Calculated properties

We ran r²SCAN on cubic Cr<sub>4</sub>SiSe<sub>8</sub> (space group F-43m) and found that its G is 30 GPa and its elastic modulus (E) is 76 GPa.